Calculated properties

[HSE06] cubic gallium(III) phosphide, Os(Ga), charge 0, spin 1/2, about C3v symmetry, nucleus: Os with 4 P at 2.27 to 2.30 Å, part of the defect and with the most spin (remark: transition-metal guests' couplings missed their lab check; much of the isotropic part may be the PAW potential's error; the PAW potential made test molecules' isotropic parts too large; the orbital term is left out, and may be large; the isotropic part lacks core polarization; in a test radical the isotropic part was over 25% off the all-electron value): principal ¹⁸⁹Os hyperfine coupling constant (smallest in magnitude) = 79.2 MHz, intermediate-magnitude principal value of the ¹⁸⁹Os hyperfine tensor = -198 MHz, ¹⁸⁹Os A-tensor principal component (largest in magnitude) = -198 MHz